Computed values

crystal	symmetry	method	remark	result
orthorhombic Zn₃CdSeTe₃	Amm2	DFT (r2SCAN)	-	directional harmonic mean hole mass ⟨1/mh*⟩⁻¹ 0.246 m_e
trigonal GaCdCsCl₆	P312	DFT (r2SCAN)	doubtful	directional harmonic mean hole mass ⟨1/mh*⟩⁻¹ 3.211 m_e
KLuO2	P63/mmc	AM05	-	directional harmonic mean hole mass ⟨1/mh*⟩⁻¹ 1.217 m_e
rhombohedral HfMgO₃	R3̄	mBJ	doubtful	directional harmonic mean hole mass ⟨1/mh*⟩⁻¹ 2.768 m_e
rhombohedral CaB₂SiO₆	R3̄	DFT (r2SCAN)	-	directional harmonic mean hole mass ⟨1/mh*⟩⁻¹ 2.689 m_e
Fr2Na3I2Cl3	Cm	DFT-PBEsol	doubtful	directional harmonic mean hole mass ⟨1/mh*⟩⁻¹ 1.498 m_e
Cs2RbI3	P-3m1	DFT (LDA)	-	directional harmonic mean hole mass ⟨1/mh*⟩⁻¹ 0.914 m_e
tetragonal CdCuAgGeS₄	I4̄	SOGGA	-	directional harmonic mean hole mass ⟨1/mh*⟩⁻¹ 0.227 m_e
Ti2N2O	Cmc21	DFT-PBEsol	doubtful	directional harmonic mean hole mass ⟨1/mh*⟩⁻¹ 1.922 m_e
monoclinic Al₃In₃As₄Sb₂	Cm	HISS+SOC	-	directional harmonic mean hole mass ⟨1/mh*⟩⁻¹ 0.199 m_e
monoclinic Sn₂Ge₄Se₂Te₃S	Cm	DFT (r2SCAN)	-	directional harmonic mean hole mass ⟨1/mh*⟩⁻¹ 0.168 m_e; frequency of the highest optical mode at Γ in the computed cell 232.7 cm-1
Na2ScSbTe4	P2/m	MS0	-	directional harmonic mean hole mass ⟨1/mh*⟩⁻¹ 0.280 m_e
tetragonal NbCs₂RbO₄	I4̄2m	DFT-PBEsol	-	directional harmonic mean hole mass ⟨1/mh*⟩⁻¹ 2.025 m_e; Voigt–Reuss–Hill shear modulus 6.89 GPa; VRH Young's modulus 19.14 GPa; C11 35.83 GPa; C12 22.74 GPa
cubic KRbCsP	F4̄3m	LDA (VWN)	-	directional harmonic mean hole mass ⟨1/mh*⟩⁻¹ 0.831 m_e
trigonal Mg₆CaBa₂Sb₆	P3̄1m	MS0	-	directional harmonic mean hole mass ⟨1/mh*⟩⁻¹ 0.259 m_e
tetragonal Ag₂SrSe₂	I4/mmm	DFT (LDA)	doubtful	directional harmonic mean hole mass ⟨1/mh*⟩⁻¹ 0.779 m_e
monoclinic Ga₄SrS₇	C2/c	hybrid DFT (HSE06)	doubtful	directional harmonic mean hole mass ⟨1/mh*⟩⁻¹ 1.132 m_e
monoclinic Al₂ScGaN₄	Cm	TASK	-	directional harmonic mean hole mass ⟨1/mh*⟩⁻¹ 0.676 m_e
MgCdHgZnTe4	Pm	r²SCAN+D3(BJ)	-	directional harmonic mean hole mass ⟨1/mh*⟩⁻¹ 0.231 m_e; formation energy referenced to the Pmm2 phases of MgCd₂ZnTe₄ and MgHg₂ZnTe₄ 0.438 meV per atom
monoclinic Ga₂Au₂S₃Se	C2	r²SCAN+rVV10	-	directional harmonic mean hole mass ⟨1/mh*⟩⁻¹ 0.514 m_e
trigonal Mg₂STe	P3m1	DFT-PBEsol	doubtful	directional harmonic mean hole mass ⟨1/mh*⟩⁻¹ 0.460 m_e
Pb3SnSeTe3	P4/mmm	GAM	doubtful: the gap is so narrow that the bands may be inverted	directional harmonic mean hole mass ⟨1/mh*⟩⁻¹ 0.143 m_e
BeCd3SeTe3	Amm2	AM05+U	-	directional harmonic mean hole mass ⟨1/mh*⟩⁻¹ 0.206 m_e
monoclinic AuCsTeSe₂	C2/c	DFT (r2SCAN)	doubtful	directional harmonic mean hole mass ⟨1/mh*⟩⁻¹ 0.666 m_e